* cleavage of the Zr-O bond in Zr(OH)3-OSi(OH)3 (a model cluster for Zr silicate) by aqueous H3PO4, pathway with the entering group first bound to the metal, at 1 M etchant with 3 more explicit waters: PBE0-D3(BJ)/SMD//B3LYP-D4 (remark: this method missed its lab check; the change with temperature is unreliable; the metal has fewer neighbors than in many solids, so may react far more easily than its film; the metal may hold too few waters; ωB97M-V's barriers on metals are below measured ones; forms with a further bridge, which can be much lower, were left out) log₁₀(k_TST/s⁻¹) per bond (80 °C, [etchant] = 1 M) 4.7, log₁₀(k_TST/s⁻¹) per bond (160 °C, [etchant] = 1 M) 6.2
* gas-phase abstraction Rh(C2H4)2(acac) + Cl → Rh(CH3C(O)CHC(CH2)O)(C2H4)2 + HCl, acac: acetylacetonate: transition-state theory with Eckart tunneling on PW6B95-D3(BJ)//ωB97X-D3(BJ) (remark: not checked against measurements; a lower saddle may exist; the pair may be trapped as a complex) log10 of the bimolecular rate constant in cm³/(molecule·s) at 100 °C (high-pressure limit) -9.4, log10 of the bimolecular rate constant in cm³/(molecule·s) at 200 °C (high-pressure limit) -9.5, log10 of the bimolecular rate constant in cm³/(molecule·s) at 300 °C (high-pressure limit) -9.6, log10 of the bimolecular rate constant in cm³/(molecule·s) at 400 °C (high-pressure limit) -9.8
* cubic Sc2O3 (Ia-3), nearest-neighbor Al_Sc–Va_Sc pair, energetically preferred configuration in each charge state: DD-r²SCAN (remark: the pair may not be bound; not checked against measurements) lowest principal elastic dipole moment at charge -3 and E_F = E_v (positive sign: defect expands the lattice) -1.6 eV, intermediate principal component of the defect elastic dipole in charge state -3, Fermi energy at the valence-band maximum, positive for a defect that expands the host 0.5 eV, elastic dipole tensor, max. principal value (q = -3, E_F at VBM, > 0 for expansion) 8.2 eV
* Al (Fm-3m), B in an interstitial site at the coherent twin boundary with (111) twin plane: r²SCAN (VASP) (remark: not checked against measurements) E_seg at the most favorable fault site, negative for attraction to the fault -0.240 eV
* TiSi2 (Fddd), randomly placed Hf atoms on Ti sites, 24.8 per 100 lattice sites, or 74% of the Ti sites, atoms at rest, averaged over directions: LDA + Kubo-Greenwood on PBEsol geometries (remark: over 15% unsure, as the sampled cells differ; the extrapolation to zero broadening is over 20% unsure; unreliable and perhaps mostly an artifact, as the method gives even the perfect crystal a sizable resistivity) ρ_res 3.5 μΩ cm, concentration-normalised residual resistivity of the defects 0.14 μΩ cm per % of sites
* gaseous Bi(SH)2, name: bis(sulfanyl)bismuth: G0W0@ωB97X-D3(BJ)//ωB97X-D3(BJ) (remark: not checked against measurements) E_B of occupied level 7 (numbered from the HOMO, degenerate levels grouped) 11.2 eV, E_B of occupied level 8 (numbered from the HOMO, degenerate levels grouped) 13.5 eV, E_B of occupied level 9 (numbered from the HOMO, degenerate levels grouped) 14.1 eV, E_B of occupied level 10 (numbered from the HOMO, degenerate levels grouped) 17.7 eV, E_B of occupied level 11 (numbered from the HOMO, degenerate levels grouped) 18.5 eV, E_B of occupied level 12 (numbered from the HOMO, degenerate levels grouped) 21.9 eV
* α-AlF3(01-12), six-coordinated site, ligand transfer F* + BBr3 → Br* + BFBr2, which hands Br to a top Al atom (originally bonded to 6 F), 1.92 nm² slab cell: HSE06-D3(BJ)//r²SCAN+rVV10 (remark: r2SCAN+rVV10 missed its lab check on barriers) activation barrier relative to the adsorbed state 0.61 eV, transition-state energy relative to the separated reactants -0.48 eV, reverse activation barrier relative to the adsorbed products 0.88 eV
* PtSSe (Se-Pt-S from the bottom) on ZrS2 bilayer midway between AbC AcB and AbC BaC stacking, stacking listed bottom to top, anions in uppercase, layers strained to a common in-plane lattice constant: r²SCAN+rVV10 (remark: not checked against measurements) total energy relative to the AbC AcB stacking 21.80 meV per unit cell, interlayer distance between facing atomic planes 3.206 Å, out-of-plane potential difference (top minus bottom, in vacuum) -696.5 mV
* rutile GeO2 (P42/mnm), W_Ge, q = +1, 1 unpaired spin, defect density 1e20 cm⁻³, without phonon-carrier scattering: r²SCAN + T-matrix and Boltzmann transport (remark: this method missed its lab check on dopants that give free carriers; leaves out scattering by the defect's spin or reorientation) mode-averaged phonon scattering rate at 1.5 THz due solely to defect-induced mass disorder 0.46 ns⁻¹, mode-averaged phonon scattering rate at 2 THz due solely to defect-induced mass disorder 1.8 ns⁻¹, mode-averaged phonon scattering rate at 3 THz due solely to defect-induced mass disorder 22 ns⁻¹, mode-averaged phonon scattering rate at 4 THz due solely to defect-induced mass disorder 130 ns⁻¹, mode-averaged phonon scattering rate at 6 THz due solely to defect-induced mass disorder 46 ns⁻¹, mode-averaged phonon scattering rate at 8 THz due solely to defect-induced mass disorder 31 ns⁻¹
* clean W(110), one impact of a neutral 25 eV Ne atom, projectile launched perpendicular to the surface, aimed to miss top-layer tungsten by 0.87 Å and tungsten 2.1 Å deep by 0.84 Å, 0 K substrate, depths taken from the highest host atom, negative above it: r²SCAN molecular dynamics (remark: one trajectory, not a mean) kinetic energy of the target slab 0.8 fs into the simulation 0.00 eV, kinetic energy of the target slab 5 fs into the simulation 0.00 eV, kinetic energy of the target slab 9.3 fs into the simulation 0.00 eV, kinetic energy of the target slab 13.5 fs into the simulation 0.00 eV, kinetic energy of the target slab 18.3 fs into the simulation 0.31 eV, kinetic energy of the target slab 20.5 fs into the simulation 1.38 eV
* amorphous Ga-Zn oxide (Ga:Zn = 5:1), Ga atom (neighbours O at 1.80, 1.82 and 1.86 Å; nearest metal Ga at 2.59 Å; 2.47 Å from the defect) at an O vacancy holding one H (charge 0; as H on metal; the missing O was bonded to 3 Ga; nearest metals Ga at 1.8 Å, Ga at 1.9 Å, Ga at 2.5 Å, Ga at 3.0 Å and Zn at 3.0 Å): HSE06 on r²SCAN geometries (remark: a learned potential made the glass; this form is never the stable one in HSE06) l = 0 component of the spin population in the atom's PAW augmentation sphere 0.023 electrons, p-orbital spin population in the atom's PAW sphere 0.061 electrons, spin-up minus spin-down d occupation in the atom's PAW sphere 0.025 electrons
* reaction Ir(hfac)(CO)2* → Ir(CO)2* + hfac* on Ir(111) precovered with 5.6 NH per nm², 1.61 nm² cell, hfac: hexafluoroacetylacetonate: harmonic transition-state theory on r²SCAN+rVV10//rev-vdW-DF2 (remark: the same calculation in rev-vdW-DF2 missed its lab check on clean surfaces' barriers; the layer rearranges into a lower form than its reference; the layer has a lower arrangement that the search missed; the barrier may be too high, as the path starts above the reactants' lowest state; counts from the reactant's rearranged layer; the top may be too high, as its layer is in a higher form than the reactant's; the search may have missed a lower arrangement of the layer; may be too fast, as any rise to the separated fragments isn't counted) log₁₀ of the forward rate constant k_f (s⁻¹) at 200 °C -2.5, log₁₀ of the forward rate constant k_f (s⁻¹) at 300 °C 0.1, log₁₀ of the forward rate constant k_f (s⁻¹) at 400 °C 1.9
* amorphous In-Zn mixed oxide with a molar In-to-Zn ratio of 1:5, O atom (bonded to 2 In and 2 Zn at 1.88 to 2.17 Å), non-defective cell, melt-quench realization 3: r2SCAN meta-GGA (remark: such values missed their lab check; a learned potential made the glass) ¹⁷O quadrupolar coupling constant C_Q -2.00 MHz, η (EFG) 0.54
* layered hexagonal (held flat) AlN with Zn on 16.7% of the cation sites and Ti on 16.7% of the cation sites, clamped to the wurtzite phase's (0001) plane at +1% biaxial strain, one quasi-random Al32Zn8Ti8N48 cell: r2SCAN meta-GGA (remark: not checked against measurements) ΔE relative to the wurtzite film 268.8 meV per formula unit
* clean Ni(111), ordered monolayer of the carboxylic acid C13H26O2 (R-COOH → RCOO* + ½ H2, R = dodecyl), 5.5 molecules per square nanometre, with 2 in the computational cell: BEEF-vdW on rev-vdW-DF2 geometries (remark: not checked against measurements) ΔE_rxn per molecule (vs uncoated surface + gas, negative if favourable) -1.19 eV, φ (uncoated substrate) 5.28 eV
* bulk solid ZrF4 (C2/c), etch reaction ZrF4(s) + 4 CH3COOH(g) → Zr(CH3COO)4(g) + 4 HF(g): HSE06-D3(BJ)//r²SCAN+rVV10 (remark: only r2SCAN+rVV10 has a lab check's verdict) total reaction energy per atom removed 2.79 eV